Sn3ZrS4Se4 [P-3m1]
functional: PET-OMAD-S+D3(BJ) (machine-learned potential)
ΔEf: -0.74 eV atom⁻¹

InVC2 [P3m1], P3m1 order with 10% unlike pairs
functional: r2SCAN
remark: doubtful: it includes the strain energy of another functional's geometry
ΔEf: 0.55 eV atom⁻¹

PdGe₂ [I4/mcm, tetragonal]
functional: r2SCAN
remark: doubtful: it includes the strain energy of another functional's geometry
ΔEf: -0.06 eV atom⁻¹

Ru7Co [P4/mmm]
functional: PBEsol
ΔEf: 0.13 eV atom⁻¹

NbPtSe2Te2 [Pm]
functional: r²SCAN+D3(BJ)
ΔEf: -0.48 eV atom⁻¹

Sr₂ScTaO₆ [C2/c, monoclinic]
functional: r²SCAN+D3(BJ)
ΔEf: -3.55 eV atom⁻¹

Sn2S3Se [P-3m1]
functional: MACE-MPA-0 (machine-learned potential)
remark: doubtful: it includes the strain energy of another functional's geometry
ΔEf: -0.10 eV atom⁻¹

CdHgZnS₃ [P3m1, trigonal]
functional: PET-MAD-S 1.6 (machine-learned potential)
ΔEf: -0.66 eV atom⁻¹

Be₄Se₃S₅ [P1, triclinic]
functional: r2SCAN
ΔEf: -0.48 eV atom⁻¹

cubic HfO2 [Fm-3m]
functional: PBEsol
ΔEf: -3.56 eV atom⁻¹
measured: HfO2 (monoclinic, P21/c): formation enthalpy -1113 kJ/mol (298 K)

NaCsGeBr₆ [F-43m, cubic]
functional: r2SCAN
remark: doubtful: it includes the strain energy of another functional's geometry
ΔEf: -1.21 eV atom⁻¹

rock-salt AgBr [Fm-3m, cubic], started as P21/m
functional: r2SCAN
ΔEf: -0.55 eV atom⁻¹
measured: formation enthalpy -100.37 kJ/mol (298 K)